Computed values

[r2SCAN shifted to the HSE06 gap] CaAsF5 (P21/c): refractive index n (λ → ∞) = 1.55, optical dielectric constant = 2.41, index of refraction at 589 nm = 1.57, long-wavelength birefringence = 0.038, Δn(589 nm) = 0.041, constringence = 53
[r2SCAN shifted to the HSE06 gap] K2(BF4)F2 (Cm): refractive index n (λ → ∞) = 1.40, optical dielectric constant = 1.96, index of refraction at 589 nm = 1.41, long-wavelength birefringence = 0.161, Δn(589 nm) = 0.186, constringence = 42
[r2SCAN shifted to the HSE06 gap] Fr4AmO5 (C2, monoclinic): refractive index n (λ → ∞) = 1.92, optical dielectric constant = 3.68, index of refraction at 589 nm = 2.00, long-wavelength birefringence = 0.130, Δn(589 nm) = 0.156, photon energy at which the direct absorption coefficient reaches 1 μm⁻¹ = 2.27 eV
[r2SCAN+rVV10 shifted to the HSE06 gap] C17H10N4O5 (C2/c, monoclinic): refractive index n (λ → ∞) = 1.97, optical dielectric constant = 3.87, index of refraction at 589 nm = 2.09, long-wavelength birefringence = 0.479, Δn(589 nm) = 0.574, constringence = 7.3
[r2SCAN shifted to the HSE06 gap] CsCuMgF6 (Imma, orthorhombic): refractive index n (λ → ∞) = 1.59, optical dielectric constant = 2.54, index of refraction at 589 nm = 1.64, long-wavelength birefringence = 0.057, Δn(589 nm) = 0.080, constringence = 17
[r2SCAN shifted to the HSE06 gap] CsBe2(HPO4)(PO4) (P-1, triclinic): refractive index n (λ → ∞) = 1.58, optical dielectric constant = 2.49, index of refraction at 589 nm = 1.59, long-wavelength birefringence = 0.022, Δn(589 nm) = 0.022, constringence = 89
[r2SCAN+U+rVV10 shifted to the HSE06 gap] RbK2VBr6 (R3, rhombohedral): refractive index n (λ → ∞) = 1.72, optical dielectric constant = 2.97, index of refraction at 589 nm = 1.77, long-wavelength birefringence = 0.007, Δn(589 nm) = 0.003, constringence = 19
[r2SCAN shifted to the HSE06 gap] YbBi2O4I (P4/mmm, tetragonal): refractive index n (λ → ∞) = 2.29, optical dielectric constant = 5.26, index of refraction at 589 nm = 2.39, long-wavelength birefringence = 0.067, Δn(589 nm) = 0.083, photon energy at which the direct absorption coefficient reaches 1 μm⁻¹ = 3.27 eV